DFT results

Compound  Case  Functional  Remark  Result
the gas-phase dissociation AlPhCl → AlCl + Ph  -  ωB97M-V//ωB97X-D3(BJ)  not checked against measurements  bond cleavage energy at 0 K 1.74 eV
CHNH* → HCN* + H* on Mo(111)  -  RPBE//rev-vdW-DF2  -  barrier height from the adsorbed reactant to the transition state 0.95 eV
amorphous oxide of In and Ga in the atomic ratio 1:1  defect-free, melt-quenched sample 1  r²SCAN ΔSCF  such values missed their lab check; a learned potential made the glass  change in the average core-level separation Eb(O 1s) − Eb(In 3d) compared with the In₂O₃ crystal 0.01 eV; shift in the mean binding-energy separation (O 1s minus Ga 2p) with respect to crystalline β-Ga₂O₃ -0.37 eV
As_Ni in NiSi(111) (Ni/Si-terminated, site depth 1.7 Å)  lattice constants ordered b < a < c  rev-vdW-DF2  this method missed its lab check on pure metals; metastable, as the impurity lies over 1 eV lower away from the site; reference state: metastable, as a structure with a displaced host atom lies over 1 eV lower  E_seg (vs. equivalent site 4.0 Å deep, negative when this site is preferred) -0.74 eV
InGaZnO₄ in the amorphous phase  Ga atom (neighbours O at 1.80, 1.83 and 1.84 Å; H at 1.66 Å; nearest metal Zn at 2.91 Å; 1.66 Å from the defect) at an O vacancy holding one H (charge +1; as H on metal; the missing O was bonded to 1 In, 1 Ga and 1 Zn; nearest metals Ga at 2.0 Å, Zn at 2.0 Å, In at 2.5 Å, Zn at 3.2 Å and In at 3.4 Å)  HSE06 on r²SCAN geometries  such values missed their lab check; a learned potential made the glass  ⁷¹Ga quadrupolar coupling constant C_Q 13.7 MHz; asymmetry parameter of the nuclear quadrupole interaction 0.62
Si(100)-(2×1) passivated with one H per dimer atom (two per dimer) at an adsorbed HF coverage of 1.7 per nm²  surface area of 1.18 nm² per cell  r²SCAN+rVV10  a rebuilt layer, which a real surface needn't reach; from a provisional projection  ICOHP(H-Si), mean for added H bonded to 1 Si -6.00 eV; avg. H-Si bond order from ICOBI, added H on 1 Si 0.94
an O vacancy near the interface of SiO2 on 4H-SiC(1-100)  0.3 Å into the amorphous SiO2 from interface 2, at a site bonded to 2 Si  HSE06 hybrid DFT  one site in one model; a metastable level; this method missed its lab check; includes rebonding  optical transition level for charge +2 → +1 above EV of 4H-SiC 1.95 eV; E_relax after vertical transition (+2 → +1) 1.63 eV; ΔQ (+2/+1) 8.4 amu^½ Å
the gas-phase ligand exchange Pt(acac)2 + AlCl3 → Pt(acac)Cl + Al(acac)Cl2  acac: acetylacetonate  transition-state theory with Eckart tunneling on PBE0-D3(BJ)//ωB97X-D3(BJ)  not checked against measurements; the pair may be trapped as a complex  log10 of the high-pressure-limit rate constant (cm³ molecule⁻¹ s⁻¹) at 100 °C -18.2; log10 of the high-pressure-limit rate constant (cm³ molecule⁻¹ s⁻¹) at 200 °C -17.6; log10 of the high-pressure-limit rate constant (cm³ molecule⁻¹ s⁻¹) at 300 °C -17.1; log10 of the high-pressure-limit rate constant (cm³ molecule⁻¹ s⁻¹) at 400 °C -16.8